In<sub>4</sub>MgAgLa (space group #123) | SOGGA | calculated band gap: 0.00 eV
BiLiKRb (space group #11) | HISS | calculated band gap: 1.05 eV
Ti<sub>2</sub>HfS<sub>5</sub>Se (space group #156) | HSE06+D3(BJ) (remark: doubtful) | calculated band gap: 0.20 eV
CdAg<sub>2</sub>GeTe<sub>4</sub> (space group #82) | r²SCAN | calculated band gap: 0.35 eV